Calculated properties

| Crystal | Symmetry | Case | Functional | Remark | Result |
|---|---|---|---|---|---|
| tetragonal WPt9Cu2 | No. 123 | neutral Cu_Pt (site 3 of 4), 48-atom supercell, elemental reference states | r2SCAN | - | energy of formation 0.03 eV |
| LaPtGa2 | Cmcm | - | HSE06 | - | calculated band gap Eg 0.00 eV |
| tetragonal SrRuZnP | No. 129 | neutral V_Zn, supercell of 32 atoms | HSEsol | - | electronic density of states near the Fermi level (within about 0.4 eV) 0.361 states/eV per atom |
| tetragonal LiZnPO4 | No. 82 | - | LDA | - | electron band mass 0.55 m0 |
| fluorite-type PtIn2 | - | - | PBEsol+SOC | - | electronic density of states near the Fermi level (within about 0.4 eV) 0.395 states/eV per atom |
| TiTe | Pnma | (100) surface, 10.1 Å film | HISS+SOC | doubtful | calculated direct gap Eg,dir 0.498 eV |
| VNi2Ge | - | (010) film, about 8 Å thick (on the ordered crystal's own axes), with Pd for the outermost Ni | r2SCAN | - | work function φ 4.69 eV |
| hexagonal Mn2Ge | No. 194 | (10-10) surface plane, 10.7 Å slab | PBEsol+DMFT | - | largest paramagnetic-state d-shell local moment at long times 3.549 μB; largest equal-time local magnetic moment of any d shell 3.693 μB |
| rhombohedral HfSnS2 | No. 166 | (11-20) surface plane, 13.9 Å slab | PBEsol | - | surface energy 0.75 J/m² |
| triclinic ordered Zr0.5Ti0.5Si2 | No. 2 | (010) surface plane, 10.0 Å slab | PBEsol | - | electronic density of states near the Fermi level (within about 0.2 eV) 0.503 states/eV per atom |
| tetragonal Mg2CuGaS4 | No. 121 | Ag_Cu, site fraction 1/5 | r2SCAN | - | lattice parameter along the a axis 5.534 Å; unit-cell edge length c 10.91 Å; average bond length at the dopant site (4 nearest neighbors) 2.548 Å; lattice volume change on a per-atom basis 1.447 % |
| trigonal Mg3Cd3S2Se4 | No. 156 | Cl_S (next to 4 Mg), site fraction 1/8 | HSE06 | doubtful | total magnetization of the cell 0.000 μB; maximum local spin moment 0.000 μB |